Computed values

Within DFT-r2SCAN, ordered Ge₀.₅Si₀.₅O₂ in I4₁md, no. 109 is found to have a heat of formation of -2.32 eV per atom.
Within HSE06+D3, BeGaAsI in I-4m2 is found to have a heat of formation of -0.26 eV per atom.
Within DFT-r2SCAN, α-aluminum oxide is found to have a heat of formation of -3.31 eV per atom. As measured, Al2O3 (R-3c) has a formation enthalpy of -400 kcal/mol (alpha, 298 K).
Rb₂Cu₉S₆ in Pmm2, no. 25 was studied in DFT-r2SCAN, where its heat of formation equals -0.49 eV per atom.